An O atom (neighbours Ga at 1.98 Å (which has 4 O), In at 2.05 Å (4 O), In at 2.06 Å (5 O), Zn at 2.11 Å (4 O); 1.87 Å from the defect) at an O vacancy (charge +2; the missing O was bonded to 3 In and 1 Zn; nearest metals Zn at 2.1 Å, In at 2.3 Å, In at 2.4 Å, In at 2.6 Å and Ga at 3.8 Å) in amorphous phase of In-Ga-Zn-O with 3:1:1 cation stoichiometry was studied in LAK on r2SCAN geometries (remark: such values missed their lab check; a learned potential made the glass), where its C_Q(¹⁷O) equals -2.01 MHz and its quadrupolar asymmetry equals 0.46.